First-principles data

| crystal | symmetry | case | method | remark | result |
|---|---|---|---|---|---|
| beta-gallium sesquioxide | - | (100) face, 17.9 Å thick | LDA | - | VBM depth below vacuum 7.38 eV |
| ZrPtSi | F-43m, No. 216 | (110) face, 6.4 Å thick | GGA-PBE | - | E_vac − EF 3.89 eV |
| α-CTa2 | - | (11-20) face, 7.7 Å thick | GGA-PBE | - | E_vac − EF 3.60 eV |
| magnesium monoxide | Pm-3n, No. 223 | point defect H(i)^{×}, 24-atom simulation cell, Mg-rich chemical potentials | GGA-PBE | - | formation energy E_f 2.17 eV |
| AuIn2 | P4/nmm, No. 129 | - | GGA-PBE | - | DOS near EF (about ±0.2 eV) 0.392 states/eV per atom |
| BaCaZr2O6 | Imm2 | - | GGA-PBE | - | a 5.906 angstrom; lattice parameter b 8.220 angstrom; cell length c 5.850 angstrom; D_calc 5.330 g cm⁻³; mean nearest-neighbour (NN) spacing 2.186 angstrom; shortest nearest-neighbor distance 2.088 angstrom |
| Nb2CN | Imm2 | (100) surface, 6.0 Å film | GGA-PBEsol | - | E_vac − EF 3.64 eV |
| aluminium antimonide | F-43m, No. 216 | (110) face, 4.4 Å thick | optB86b-vdW | doubtful: it includes the strain energy of another functional's geometry | surface energy σ 0.62 J/m^2 |